Computed values

With r2SCAN+SOC + Boltzmann transport with a constant mean free path, we obtain for orthorhombic LaNi₂Al₃ intermetallic [Cmcm] (r²SCAN geometry, cell setting with c < b < a) (remark: the same calculation in r2SCAN missed its lab check; the mean Hall coefficient's sign depends on the scattering that is assumed) an ordinary RH at 295 K (H ∥ a, low-field limit, negative if electron-like) of 3.60 ×10⁻¹⁰ m³/C, an initial slope dρ_H/dB of the ordinary Hall resistivity for B ∥ b at 295 K (negative if electron-like) of 2.29 ×10⁻¹⁰ m³/C, a 295 K low-field ordinary Hall coefficient (B along c, electrons negative, holes positive) of -6.73 ×10⁻¹⁰ m³/C and a direction-averaged initial slope dρ_H/dB of the ordinary Hall resistivity at 295 K (negative if electron-like) of -0.279 ×10⁻¹⁰ m³/C. Calculations on the gas-phase reaction TiCp(OMe)3 + NH3 → Ti(NH2)(OMe)3 + CpH with ωB97M-V//PBE0-D3(BJ) (remark: not checked against measurements; the barrier from the reactants' complex may be much higher) yield a ΔH^‡ at 298 K for one step, referenced to isolated reactants of 123.5 kJ mol⁻¹, a one-step Gibbs activation energy at 298 K and 1 bar with respect to the free reactants of 165 kJ mol⁻¹, a one-step Gibbs activation energy at 500 K and 1 bar with respect to the free reactants of 195 kJ mol⁻¹ and a one-step Gibbs activation energy at 700 K and 1 bar with respect to the free reactants of 225 kJ mol⁻¹. With PBEsol, we obtain for supported Mo_3 cluster on bare β-phase Si₃N₄(0001) (minimum-energy configuration found, non-reacted with the surface) (remark: the same calculation in r2SCAN+rVV10 missed its lab check; the surface is metastable, as it has a lower form) a cluster binding energy per atom vs. separated adatoms on the surface (positive = bound) of 0.20 eV, an excess energy per atom relative to the bulk metal of 0.91 eV and an Eb = (E_slab + n E_atom − E_cluster/slab)/n of 6.21 eV. Calculations on the aqueous equilibrium [Ce(H2PO4)(H2O)8]³⁺ ⇌ [Ce(H2PO4)(OH)(H2O)6]²⁺ + H2O + H⁺ (ligand, in any protonation state: phosphate) with ωB97M-V/C-PCM//B3LYP-D4 with no outer waters and a literature proton hydration energy (remark: the same calculation in ωB97M-V/SMD missed its lab check) yield an acid ionization constant (pK_a) at 25 °C of -10.2. With LAK on r2SCAN geometries, we obtain for an In atom (with a share of the trapped electrons; neighbours O at 2.10, 2.14 and 2.26 Å; nearest metal Zn at 2.76 Å; 4.51 Å from the defect) at an O vacancy holding one H (charge -1; as H on metal; the missing O was bonded to 2 Ga and 1 Zn; nearest metals Ga at 1.7 Å, Ga at 1.9 Å, Zn at 2.4 Å, Ga at 2.6 Å and Ga at 3.7 Å) in amorphous oxide with a metal composition of In:Ga:Zn = 2:1:1 (remark: such values missed their lab check, which had only other elements; a learned potential made the glass; the structure isn't a minimum in HSE06; metals trap two of the electrons, and in HSE06 such forms are almost never as stable as charge +1) a ¹¹⁵In nuclear quadrupole coupling constant (C_Q) of -333 MHz and a quadrupole asymmetry parameter η of 0.53. Calculations on a short-circuited CoAl(110)/ZrO₂(001)/CoAl(110) capacitor with a ferroelectric Pca2_1 film (MFM stack with abrupt interfaces, single-domain FE of 8 cation layers, CsCl-type CoAl strained to the FE lattice, P counted from nonpolar cubic fluorite) with PBEsol on r2SCAN+rVV10 geometries (remark: not checked against measurements; the electrode is strained by up to 6.5%; sensitive to spin) yield an internal electric field along the film normal (positive along the polarization) of 4.1 MV/cm. Calculations on an isolated Al⁰–Tc⁰ atom pair (CM-frame energies, classical scattering off the repulsive wall of the lowest electronic state found) with scalar-relativistic ωB97M-V (remark: not checked against measurements) yield a diffusion cross-section Q⁽¹⁾ at E = 100 eV of 3.65 Å², a diffusion cross-section Q⁽¹⁾ at E = 300 eV of 2.18 Å², a diffusion cross-section Q⁽¹⁾ at E = 1000 eV of 1.06 Å² and a diffusion cross-section Q⁽¹⁾ at E = 3000 eV of 0.507 Å². With r2SCAN+rVV10, we obtain for a shorted capacitor of tetragonal (P4mm) BaTiO3 (001) between Pt(001) electrodes (17 cation planes thick, ending in BaO, at -3% biaxial strain, fcc Pt strained to fit the film, single domain) (remark: the same calculation in HSE06 missed its lab check; an interface reacted) an electron injection barrier at the electrode from which the polarization points away of 0.51 eV, a φBn at the interface where P points from the film into the electrode of 0.81 eV, a hole barrier height for polarization directed away from the interface of 1.81 eV and a depth of the valence-band maximum below the electrode Fermi level (P toward the interface) of 1.50 eV. With r2SCAN+rVV10//rev-vdW-DF2, we obtain for HCO on Rh(111) with 9.9 preadsorbed CO per nm² (A = 1.01 nm²) (remark: the same calculation in rev-vdW-DF2 missed its lab check on clean surfaces; the slab's lower magnetic state isn't used) a formation energy taking CH₄(g), H₂O(g) and H₂(g) as reference states of 1.63 eV. With r2SCAN, we obtain for the non-dissociated 60° dislocation in cubic GaSb (gallium antimonide) [F4̄3m] (Burgers vector 1/2⟨110⟩, line along ⟨110⟩, glide plane (111), core structure: Ga core: glide set, with a 5/7 ring and a single period; Sb core: glide set, with a 5/7 ring and its core atoms paired along the line, dipole array with cores 21 Å apart) (remark: not checked against measurements) a d_min(Ga-Sb) at the Sb core of 2.59 Å, a max. Ga-Sb bond length, Sb core of 2.88 Å, a shortest Sb–Sb bond in the Sb dislocation core of 2.86 Å and a maximum Sb–Sb bond length at the Sb core of 3.11 Å. With r2SCAN on r2SCAN+rVV10 geometries, we obtain for reacted H2O2 (split into OH (on Ti) and OH (on Si and Ti)) on bare (001) surface of C54-TiSi₂ (coverage = 0.64/nm2) (remark: the thin slab distorts; the surface is metastable, as it has a lower form; other products may be lower) a post-adsorption work function φ of 3.75 eV. Calculations on the second intermediate in the aqueous cleavage of the Si-H bond of Si(SiH3)(SnH3)(OH)-H (a cluster model of SiGeSn) by OH⁻ (3 further explicit waters, etchant at 1 mol/L, associative path; at this point: with the bond broken and a new group on the center) with B3LYP-D4/C-PCM yield a r(Si–H_leaving) of 3.498 Å. With r2SCAN+rVV10, we obtain for t-ZrO₂:Gd (P42/nmc) with 6.25% Gd on the cation sublattice and 1.56% charge-compensating V_O on the O sublattice (Zr₃₀Gd₂O₆₃ SQS supercell, one configuration, matched to the polar phase's (001) plane at +2% biaxial strain, own lowest-energy orientation) (remark: the tetragonal cell is distorted, and is tetragonal only on average) a volumetric mass density of 5.925 g cm⁻³ and an effective polar phonon frequency ω_eff of 231 1/cm. Calculations on an As substitutional on O in beta-gallium oxide (charge 0, spin 1/2, on the O site with 3 Ga at a mean 1.91 Å, about Cs symmetry, nucleus: Ga with 4 O at 1.84 to 1.87 Å, 3.02 Å from the atom with the most spin, mean of 2 alike) with PBEsol on HSE06 geometries (remark: this charge is never the stable one) yield a CQ(⁶⁹Ga) of 18.5 MHz and a net spin within the atom's Voronoi cell of 0.015 electrons. Calculations on the aqueous cleavage of the Ta-O bond of TaO(OH)2-OTaO(OH)2 (a cluster model of Ta2O5) by HF2⁻ with NH4⁺ (3 further explicit waters, etchant at 1 mol/L, its parts already together, a path on which the metal first binds the new group) with ωB97M-V/SMD//B3LYP-D4 (remark: this method missed its lab check; includes the metal's uptake of water; the metal may hold too few waters; forms with a further bridge, which can be much lower, were left out) yield an E_elec(RC) rel. to isolated reactants of -132.8 kJ mol⁻¹, a ΔE_elec of TS1 (Ta-F formation) vs. separated reactants of -127.2 kJ mol⁻¹, a ΔE_elec of Int1 (incoming non-aqua ligand coordinated to the metal, bond not yet cleaved) relative to infinitely separated reactants of -189.2 kJ mol⁻¹, a ΔEel(TS2, Ta–F formation) vs. separated reactants of -168.2 kJ mol⁻¹, a ΔEel of INT2 vs. separated reactants (scissile bond intact, new non-aqua ligand on the metal) of -245.6 kJ mol⁻¹ and a ΔE_elec of the third TS (3 H transfers) relative to the isolated reactants of -172.3 kJ mol⁻¹. With transition-state theory on ωB97M-V//PBE0-D3(BJ), we obtain for the gas-phase reaction W(OMe)6 → WH(OMe)5 + HCHO (remark: not checked against measurements) a log10 k_uni (s⁻¹) in the high-pressure limit at 200 °C of -13.0, a log10 k_uni (s⁻¹) in the high-pressure limit at 300 °C of -8.4 and a log10 k_uni (s⁻¹) in the high-pressure limit at 400 °C of -5.1. With scalar-relativistic ωB97M-V, we obtain for an isolated Cl⁰–Cu⁰ atom pair (lowest-energy state found, with respect to the isolated atoms) (remark: not checked against measurements) a pair interaction energy at an interatomic distance of 1.1 Å of 37.37 eV, a pair interaction energy at an interatomic distance of 1.2 Å of 22.58 eV, a pair interaction energy at an interatomic distance of 1.3 Å of 12.78 eV, a pair interaction energy at an interatomic distance of 1.4 Å of 6.297 eV, a pair interaction energy at an interatomic distance of 1.5 Å of 2.086 eV and a pair interaction energy at an interatomic distance of 1.6 Å of -0.587 eV. Calculations on gaseous AlBr (name: aluminium monobromide) with binary-encounter-Bethe (BEB) theory on Hartree-Fock orbitals with an ωB97M-V threshold (remark: not checked against measurements) yield a Maxwellian electron-impact ionization rate coefficient at Te = 2 eV of 4.8e-16 m³/s, a Maxwellian electron-impact ionization rate coefficient at Te = 3 eV of 3.3e-15 m³/s, a Maxwellian electron-impact ionization rate coefficient at Te = 5 eV of 1.8e-14 m³/s and a Maxwellian electron-impact ionization rate coefficient at Te = 10 eV of 7.3e-14 m³/s. With LAK on r2SCAN geometries, we obtain for a Zn atom (bonded to 4 O; to 5 O without the defect; 2.56 Å from the defect) at an O vacancy (charge 0; the missing O was bonded to 2 In and 2 Zn; nearest metals In at 1.4 Å, Zn at 1.8 Å, Zn at 2.6 Å, In at 2.6 Å and Zn at 3.1 Å) in amorphous oxide with a metal composition of In:Ga:Zn = 5:1:3 (remark: such values missed their lab check; a learned potential made the glass) a QCC C_Q for Zn-67 of 36.5 MHz. Calculations on Co(0001) with adsorbed CHC(C)NH₂ with rev-vdW-DF2 yield a shortest interfacial C–Co bond, adsorbate C to surface Co of 1.85 Å, a length of the C–C bond in the adsorbed state of 1.44 Å, a C–H bond length in the adsorbate of 1.11 Å, a C–N bond length in the adsorbate of 1.36 Å and a N–H bond length in the adsorbate of 1.02 Å. With harmonic transition-state theory on r2SCAN+rVV10//rev-vdW-DF2, we obtain for the BCl(a) → B(a) + Cl(a) dissociation step on the Mo(321) facet (remark: the same calculation in rev-vdW-DF2 missed its lab check on barriers) a log10 of the rate constant of the forward reaction in s⁻¹ at 200 °C of 12.4, a log10 of the rate constant of the forward reaction in s⁻¹ at 300 °C of 12.4, a log10 of the rate constant of the forward reaction in s⁻¹ at 400 °C of 12.4 and a log10 of the reverse reaction rate per site in s⁻¹ at unit coverages and 300 °C of 4.9. Calculations on interstitial H near the interface of HfO2/SiO2 on Si0.75Ge0.25(001) strained to Si (0.4 Å into the Si0.75Ge0.25 from interface 4, the lower (001) face of Si0.75Ge0.25 against SiO2, bonded to 2 Si at charge +1, bonded to 1 Si at charge -1) with HISS (remark: one site in one model; one charge is only metastable; its depth differs with its charge; the same calculation in HSE06 missed its lab check) yield a 0/-1 CTL relative to the Si₀.₇₅Ge₀.₂₅ VBM of -0.65 eV. Calculations on the etch step (*Ge)2(*GeH)GeH + HCl(g) → (*Ge)2(*GeH)GeCl + H2(g) (HCl replacing H) on Ge(100)-(2×1), with one H on each dimer atom (1.28 nm² cell) with HSE06-D3(BJ)//r2SCAN+rVV10 with a ωB97M-V cluster correction (remark: not checked against measurements) yield an initial-state adsorption energy Ead (negative for binding) of -0.21 eV, an overall reaction energy (isolated reactants to isolated products) of -0.64 eV, a ΔE_rxn from isolated reactants to adsorbed products (before desorption) of -0.70 eV and a desorption energy E_des of the volatile product of 0.06 eV. With PBE0-D3(BJ)//ωB97X-D3(BJ), we obtain for dissociative electron capture by gaseous TaOF₃ to give TaF₃ + O⁻ (remark: not checked against measurements) a 0 K thermochemical threshold energy of 6.53 eV. With r2SCAN+rVV10, we obtain for a single Pd adatom on bare tetragonal W2N(001), of the β-Mo2N type (unreacted with the surface) (remark: this method missed its lab check; the slab's magnetism may be an artefact; the surface is metastable, as it has a lower form) an adatom binding energy Eb, free-atom reference (positive = bound) of 4.81 eV. With optB88-vdW//rev-vdW-DF2, we obtain for adsorbed layer of Al atoms on Pt(111) (A = 1.29 nm²) (remark: not checked against measurements) an E_f per adsorbate at 0.8 nm⁻² (average, referenced to bulk Al) of -1.70 eV, an E_f per adsorbate at 2.3 nm⁻² (average, referenced to bulk Al) of -1.59 eV, an E_f per adsorbate at 4.7 nm⁻² (average, referenced to bulk Al) of -1.59 eV, an E_f per adsorbate at 7.0 nm⁻² (average, referenced to bulk Al) of -1.41 eV, an E_f per adsorbate at 9.3 nm⁻² (average, referenced to bulk Al) of -1.33 eV and an E_f per adsorbate at 11.7 nm⁻² (average, referenced to bulk Al) of -1.20 eV. Calculations on a native Si interstitial in 4H-silicon carbide (4H polytype, charge -2, C1 symmetry, local vibrational mode: the 2nd highest of 4 found about its light atoms, mostly of atoms other than the defect's Si) with HSE06 at r2SCAN's lattice (remark: further local modes may be missing; may lie within the host's longitudinal optical band) yield a harmonic vibrational wavenumber of 975 1/cm. Calculations on the first transition state in the aqueous cleavage of the Ge-N bond of Ge(OH)3-NH2 (a cluster model of the oxidised surface of a nitride of Ge) by OH⁻ (3 further explicit waters, etchant at 1 mol/L, associative path; at this point: Ge-O forms and H transfer) with B3LYP-D4/C-PCM yield a r(Ge–N_leaving) of 1.851 Å, a magnitude of the imaginary vibrational frequency of 185 1/cm, a Ge···O distance for the bond being formed of 2.242 Å and a forming bond–leaving group bond angle of 87 °. With transition-state theory on ωB97M-V//r2SCAN+rVV10, we obtain for the reaction O-[C2H6ClSi]* + MoO2Cl2 → O-MoOCl2(O[C2H6ClSi])* at a full inhibitor layer of dichlorodimethylsilane (bound by SiMe2Cl2 + H* → SiC2H6Cl* + HCl; 2.8 per nm²), less one molecule per cell, on amorphous SiO₂ film surface with an areal OH density of 4.1/nm² (surface cell area 1.45 nm², p = 10 Pa) (remark: not checked against measurements; an unconfirmed saddle; one patch of a glass that a learned potential made; the slab has a lower form; with estimated vibrations) a log10(k/s⁻¹) from the adsorbed state at 400 °C of -2.3. Calculations on an O atom (bonded to 4 In; to 3 In without the defect; 2.67 Å from the defect) at an O vacancy holding two H (charge 0; as two H on metals; the missing O was bonded to 4 In; nearest metals In at 2.1 Å, In at 2.2 Å, In at 2.3 Å, In at 2.3 Å and In at 3.4 Å) in amorphous oxide with a metal composition of In:Ga:Zn = 10:1:1 with r2SCAN (remark: such values missed their lab check; a learned potential made the glass) yield a ¹⁷O quadrupolar coupling constant C_Q of 2.74 MHz and a quadrupole asymmetry parameter η of 0.60. Calculations on an O atom (bonded to 1 In and 2 Ga; 2.67 Å from the defect) at an O vacancy holding one H (charge -1; as H on metal; the missing O was bonded to 2 In and 1 Ga; nearest metals Ga at 1.8 Å, In at 2.2 Å, In at 2.2 Å, Ga at 3.4 Å and In at 3.5 Å) in amorphous oxide with a metal composition of In:Ga:Zn = 2:3:1 with r2SCAN (remark: not checked against measurements; a learned potential made the glass; it may ionize in a larger cell; metals trap two of the electrons, and in HSE06 such forms are almost never as stable as charge +1; includes a lasting rearrangement of the glass; without the cell's charged background, about 0.2 eV higher per unit of positive charge; with the core hole its sign may differ) yield an initial-state O 1s core-level binding energy shift relative to the O average in the defect-free film of 0.14 eV and an initial-state oxygen 1s core-electron binding energy minus that of the same atom without the defect of 0.13 eV. With HSE06 on r2SCAN geometries, we obtain for an In atom (neighbours O at 2.06, 2.11, 2.20 and 2.21 Å; nearest metal Zn at 3.02 Å; 1.96 Å from the defect) with the most spin in its sphere at an O vacancy (charge +1; the missing O was bonded to 1 In, 1 Ga and 2 Zn; nearest metals Ga at 1.9 Å, In at 2.0 Å, Zn at 2.0 Å, Zn at 2.8 Å and Zn at 2.9 Å) in amorphous oxide with a metal composition of In:Ga:Zn = 5:1:6 (remark: not checked against measurements; a learned potential made the glass; it may ionize in a larger cell; this method's Ga and In couplings were 30 to 70% too small in two measured radicals; the isotropic part lacks core polarization; this form is never the stable one in HSE06) an a_iso(¹¹⁵In) of 2520 MHz, a principal value of A(¹¹⁵In) with the smallest magnitude of 2429 MHz, a second-strongest principal hyperfine coupling to the indium-115 nucleus of 2432 MHz and a principal ¹¹⁵In hyperfine coupling constant of greatest magnitude of 2698 MHz.